Computed values

With TM, we obtain for a (100)-oriented surface of tellurium(IV) oxide (space group Fdd2) (thickness t = 9.7 Å) an electron affinity of 3.6 eV. Calculations on the (110) surface of RuFeP4 (space group P2/m) (7.3 Å film) with HISS yield an electron affinity of 5.0 eV.